crystal & system & functional & remark & result \\
\hline
clean Rh(111) & Cl atom (bonded to 3 Rh of the surface) of the adsorbed product of the step AlCl3 → AlCl2* + Cl*, coverage 1.01 per nm² & RPBE ΔSCF on r2SCAN+rVV10 geometries & not checked against measurements; the product may have lower forms & ΔEB(Cl 2p3/2) relative to Al-bonded Cl in AlCl3 gas with the surface's pre-adsorption work function added -2.73 eV \\
an O vacancy with added N near the interface of amorphous Al2O3 on amorphous SiO2 & 0.6 Å into the amorphous Al2O3 from interface 1 & HSE06 hybrid DFT & one site in one model; this method missed its lab check & isotropic HFCC (14N) of the atom with the largest spin population, charge state +2 34.0 MHz \\
interstitial H in amorphous InGaZnO4 (cooled at 3 K/ps) & - & HSE06 + transition-state theory with r2SCAN prefactors & a learned potential made the glass; the activation energy is too high, to judge by measurements & standard deviation across samples of the Arrhenius activation energy of defect diffusion, charge state +1, 100 to 400 °C 0.20 eV \\
a shorted capacitor of polar (Pca21) Hf0.5Zr0.5O2 (001) between Si-ended CoSi2(001) electrodes & 10 cation planes thick, ordered alloy, fluorite-type CoSi2 strained to fit the film, abrupt single-domain model, polarization counted from cubic fluorite, planes counted from the interface that the polarization points away from & r2SCAN+rVV10 & not checked against measurements; the electrode is strained by up to 5.1% & polar cation–anion offset (out of plane, cation plane no. 8) 0.30 Å; polar cation–anion offset (out of plane, cation plane no. 9) 0.28 Å \\
superlattice extrinsic stacking fault on (1 1 1) with displacement vector 1/3[-1 -1 2] on each of two planes in L12 Al3Li & - & r2SCAN meta-GGA & not checked against measurements & stacking fault energy 0.094 J/m² \\
clean Ru(0001) & reaction Ru(dmbd)(CO)3 → Ru(dmbd)(CO)2* + CO* (Ru(dmbd)(CO)3 = tricarbonyl(2,3-dimethylbutadiene)ruthenium) at a full inhibitor layer of bis(dimethylamino)dimethylsilane (bound by SiMe2(NMe2)2 → SiC6H17N2* + ½ H2; 1.9 per nm²), less one molecule per cell,, 1.57 nm² cell, gas at 10 Pa & transition-state theory on rev-vdW-DF2//r2SCAN+rVV10 & not checked against measurements; the product can fall back, so it assumes a further step that takes 1 s; with estimated vibrations & common logarithm of the net per-site reaction rate in s⁻¹ at 150 °C, competition from other reactions ignored 0.6; common logarithm of the net per-site reaction rate in s⁻¹ at 250 °C, competition from other reactions ignored 0.4; common logarithm of the net per-site reaction rate in s⁻¹ at 350 °C, competition from other reactions ignored 0.4 \\
[WO(C4H4O5)(OH)2](aq) & distorted octahedral, singlet, ligand bound by 1 alcohol O and 2 carboxyl O, protonated at carboxyl O; ligand, in any protonation state: L-malate & ωB97M-V/SMD//B3LYP-D4 with no outer waters & - & HOMO energy -10.378 eV; LUMO energy (may be a diffuse state) -0.070 eV; gas-to-solution transfer energy (continuum solvent model) -124.8 kJ mol⁻¹; dipole moment 12.35 D \\
gas-phase dissociation Se(iPr)Cl⁺ → SeCl⁺ + iPr & - & ωB97M-V//ωB97X-D3(BJ) & not checked against measurements & reaction energy for dissociation at 0 K 3.35 eV \\